Calculated properties

DFT (r2SCAN) run on La2AgAu4Si3 (P-4m2, no. 115) finished: mean imaginary dielectric constant ε₂ due to interband transitions at wavelengths of 800 to 2500 nm = 31
r2SCAN+rVV10 run on Ba4SbAs2 (I-42d, no. 122) finished: absorption cross section per particle volume (C_abs/V) for a small sphere immersed in water, 400 to 700 nm = 11 μm²/μm³, absorption cross section per particle volume (C_abs/V) for a small sphere immersed in water, 700 to 1350 nm = 7.8 μm²/μm³
DFT (r2SCAN) run on CoNi2Pt (P4/mmm, no. 123) finished: Drude plasma frequency = 6.51 eV, vF,rms = 4.68 ×10⁵ m/s, bulk resistivity × electron mean free path = 6.92 ×10⁻¹⁶ Ω m², lowest Drude plasma frequency = 6.50 eV, maximum Drude plasma frequency = 6.51 eV, ρ × λ (best axis) = 6.87 ×10⁻¹⁶ Ω m²
DFT (r2SCAN) run on Co3Ru (P-6m2, no. 187) finished: modulus of rigidity = 112 GPa, E-modulus = 292 GPa, ν = 0.30, ρ = 9.97 g/cm^3, bulk modulus = 241 GPa, universal anisotropy factor AU = 0.14
r2SCAN+rVV10 run on CaBi4S7 (Cm, no. 8) finished: hydrostatic pressure coefficient of the energy gap = -29.2 meV/GPa, calculated bandgap volume deformation potential αV = 1.05 eV, calculated direct-gap volume deformation potential aV = 1.42 eV, bulk modulus = 35.9 GPa
DFT (r2SCAN) run on Rb3Li2F5 (I4/mmm, no. 139) finished: average electron effective mass = 0.58 m_0
r2SCAN shifted to the HSE06 gap run on LiBa2AlO4 (P2_1/m, no. 11) finished: E_onset (direct absorption, α = 1/μm) = 5.66 eV, calculated offset of the absorption onset above the band gap = 0.46 eV, E_onset (direct absorption, α = 10/μm) = 6.30 eV, direct-transition absorption coefficient α(589 nm) = 0.00 per μm, maximum theoretical PV efficiency for a 0.5-micrometer-thick absorber (direct absorption only) = 0.0 %
DFT (r2SCAN) run on SrY5In6 (Immm, no. 71) finished: EFG tensor eigenvalue Vzz for Sr = 1.32 ×10²¹ V/m², quadrupole asymmetry parameter for strontium = 0.56, abs(CQ) for Sr = 9.72 MHz, highest nuclear quadrupole resonance frequency of strontium = 1.58 MHz
DFT (r2SCAN) run on wurtzite boron phosphide (P6_3mc, no. 186) finished: B 2p electron count per atom (filled states) = 2.7, centroid of the occupied B 2p PDOS (E_VBM = 0) = -5.55 eV, P 3p electron count per atom (filled states) = 3.1, centroid of the occupied P 3p PDOS (E_VBM = 0) = -5.34 eV
hybrid DFT (HSE06) run on Ti2FeNiBi2 (I-42d) finished: calculated E_gap = 0.00 eV
DFT (r2SCAN) run on C36 Laves phase HfFe2 finished: heat of formation = -0.25 eV/atom
DFT (r2SCAN) run on W4Cr3 (I4/mmm, no. 139) finished: volume per atom = 14.4 Å3/atom
DFT (r2SCAN) run on Ti3Nb2MoB4 (Amm2, no. 38) finished: nearest-neighbour spacing d(B–B) = 1.79 Å, shortest Mo–B distance = 2.38 Å, shortest Ti–B distance = 2.39 Å, shortest Nb–B distance = 2.41 Å
DFT (r2SCAN) run on Ag2HfS3 (Cmce, no. 64) finished: energy separation between the two highest valence bands = 0.23 eV
DFT (r2SCAN) run on SnB4S7 (Pmn2_1, no. 31) finished: energy separation between the two highest valence bands = 0.35 eV
DFT (r2SCAN) run on Sr8PtP2 (C2/m, no. 12) finished: Pt 5d electron count per atom (filled states) = 9.6, Pt 5d-band center vs. EF (occupied states) = -2.97 eV, P 3p electron count per atom (filled states) = 5.0, P 3p-band center vs. EF (occupied states) = -2.36 eV
DFT (r2SCAN) run on MnPt2Al8 (Immm, no. 71) finished: average partial charge on manganese by Bader partitioning = -0.74 e, average partial charge on platinum by Bader partitioning = -4.39 e, average partial charge on aluminum by Bader partitioning = 1.19 e
hybrid DFT (HSE06) run on pentlandite-type Co8RuS8 finished: calculated lowest direct bandgap = 0.30 eV
DFT (r2SCAN) run on Ti2AgN (Pmmn, no. 59) finished: hyperbolic window width = 0.00 eV, mean imaginary dielectric constant ε₂ due to interband transitions at wavelengths of 800 to 2500 nm = 39
r2SCAN+rVV10 shifted to the HSE06 gap run on K2ZnGeBr6 (R3, no. 146) finished: ordinary index no at 589 nm (E ⊥ c) = 1.95, refractive index along the c axis at 589 nm = 1.87
hybrid DFT (HSE06) run on C26H34N2O4S4 (P-1, no. 2) finished: calculated lowest direct bandgap = 1.86 eV, bandgap calculated with spin–orbit coupling (SOC) = 1.63 eV
DFT (r2SCAN) run on pentalithium aluminate (Pmmn, no. 59) finished: hydrostatic pressure coefficient of the energy gap = 72.0 meV/GPa, calculated bandgap volume deformation potential αV = -6.29 eV, calculated direct-gap volume deformation potential aV = -6.18 eV, bulk modulus = 87.5 GPa
DFT (r2SCAN) run on Sr6PdAg5 (Cmmm) finished: L* = 76, a* = -6, color parameter b* = 1, CIELAB chroma = 6
DFT (r2SCAN) run on Ir2CrGe (I4/mmm, no. 139) finished: mean imaginary dielectric constant ε₂ due to interband transitions at wavelengths of 800 to 2500 nm = 24